Calculated properties

When interstitial H near the interface of amorphous SiO2 on amorphous InGaZnO4 (model 2) (d = 0.4 Å from interface 2 into a-SiO2, bonding: 1 O (q = +1), 1 Zn (q = -1)) is calculated with TASK (remark: one site in one model; a metastable level in HSE06; the H stays a proton, with its electrons on the stack's own atoms; its depth differs with its charge; the same calculation in HSE06 missed its lab check), the (0/-1) charge transition level above the VBM of amorphous InGaZnO4 is 1.17 eV.

We ran PBEsol + Landauer transport on the fcc Rh(111) / C40 VSi2(0001) junction (listed from the bottom up, matched at 3:1 surface cells, strained by up to 1.4%, close-packed rows parallel) (remark: the same calculation in r2SCAN missed its lab check on sharp joins of pure metals; an idealized interface) and found that its resistance-area product is 1.97 fΩ m², its average reflection probability R for electrons incident from the lower Rh side is 87.0 %, its R̄ for electrons incident from the upper VSi2 is 28.2 % and its Landauer conductance divided by cross-sectional area is 0.2927 ×10¹⁵ S/m².

When a vacancy of O in InGaZnO4 (space group P2/m) (Ga and Zn ordered in rows, charge +2, on the O site with 1 Ga at 1.94 Å and 3 In at 2.21 to 2.23 Å, atom: In with 5 O at 2.10 to 2.21 Å, 2.4 Å from the defect) is calculated with PBEsol ΔSCF on r²SCAN geometries (remark: such values missed their lab check, which had only other elements), the In 3d XPS chemical shift vs. the equivalent site in the defect-free crystal is 0.90 eV and the In 3d core-level binding energy shift relative to the average over In sites in the perfect crystal is 0.92 eV.

When the Y vacancy on Al-terminated D019 Al3Y(10-11) (unreconstructed, termination with the lowest surface energy) is calculated with r2SCAN (remark: not checked against measurements; its lowest form is Al vacancy plus Al on Y's site; a lower path may exist; this ideal face wouldn't be stable in equilibrium), the Vineyard attempt frequency across [010] is 1200 THz and the imaginary frequency of the transition state across [010] (absolute value) is 1.4 THz.

When single calcium adatom on suspended monolayer WSe2 (1H polytype) without defects is calculated with r²SCAN+rVV10 (remark: this method missed its lab check), the E_bind at the most favourable binding site, free-atom reference, positive when bound is 0.97 eV, the ΔE_TS for atom permeation, referenced to the gas-phase atom is 3.44 eV, the adsorption energy at the most stable site relative to bulk Ca, negative if more stable than the bulk is 1.27 eV and the ΔE_TS for passing through the sheet (ref. bulk Ca) is 5.67 eV.

When a self-supporting film (orientation (100), thickness 1.82 nm) of Ta (space group Im-3m, #229) (11 ML thick) is calculated with RPBE on rescaled r²SCAN geometries, the density of states at the Fermi level is 1.20 states/(eV atom).

When the first intermediate in the aqueous cleavage of the Si-H bond of Si(GeH3)2(OH)-H (a cluster model of SiGe) by F⁻ (3 further explicit waters, etchant at 1 mol/L, associative path; at this point: adduct) is calculated with B3LYP-D4/C-PCM, the Si–H(leaving group) distance is 1.492 Å, the new-bond length d(Si–F) is 1.799 Å and the angle θ between the newly formed bond and the bond to the leaving group (LG) is 89 degrees.

When Hf0.5Zr0.5O2 (polar orthorhombic Pca2₁) doped with Y on 6.25% of the cation sublattice and charge-balanced by vacancies on 1.56% of O sites ((001) film, in-plane biaxial strain -2%, a single quasi-random Hf15Zr15Y2O63 configuration) is calculated with r2SCAN (remark: not checked against measurements), the cell parameter a is 5.172 Å, the lattice parameter b is 4.965 Å and the unit-cell parameter c is 5.174 Å.

We ran r²SCAN with semicore states on an O atom (bonded to 2 In and 2 Zn at 1.98 to 2.24 Å) in amorphous In-Ga-Zn oxide (In:Ga:Zn = 1:1:2) (defect-free, quenched sample 6) (remark: such values missed their lab check; a learned potential made the glass) and found that its nuclear quadrupole coupling constant C_Q of ¹⁷O is 3.81 MHz.

When the BN/Al2Se3 heterobilayer with polar α-In2Se3-type Al2Se3 (√7×√7 on √3×√3 cells, rotated by 11°, the polar layer strained to fit, as the polar layer's dipole switches from away from BN to toward it) is calculated with rev-vdW-DF2 with spin-orbit coupling (remark: not checked against measurements), the shift of the BN valence band maximum relative to that of the polar layer is -1.674 eV and the variation of the average electric potential at the BN atomic positions, measured from the corresponding polar-layer average is 1.659 V.

We ran HISS on interstitial Au in α-Al2O3 (space group R-3c) (net spin 1 μB at charge 0 and 0 μB at charge -1) (remark: one charge is never the lowest (negative U)) and found that its generalized coordinate change ΔQ, charge states 0/-1 is 5.96 amu^½ Å and its largest atomic displacement between the 0 and -1 charge states is 0.66 Å.

We ran DD-PBE0 on self-trapped holes (a peroxide at charge +2) in amorphous In-Ga-Zn oxide (In:Ga:Zn = 2:1:3) (on atoms within a few Å of an O site at the top of the valence band, originally bonded to Zn at 1.89 Å, Zn at 1.92 Å, Zn at 1.96 Å, In at 2.11 Å) (remark: a learned potential made the glass; not checked against measurements, and a related check on crystals missed; a single hole may be bound too weakly; one site in one model) and found that its correlation energy U including structural relaxation is -1.33 eV.